Calculated properties

Calculations on δ-TiN (-1% uniaxial strain along [110]) with MEAM (force field) yield a lowest zone-center optical phonon frequency (negative if imaginary) of 536.9 cm^-1.